{"compound": "HfPtSe4", "space_group": "P2/m, #10", "system": "+1.5% uniaxial strain along [001]", "method": "GW (G₀W₀@PBE)", "calculated smallest direct gap [eV]": 1.086}
{"compound": "GeSi3", "space_group": "Pmm2, #25", "system": "at 3 GPa", "method": "Tersoff (force field)", "volume [Å³/atom]": 20.0}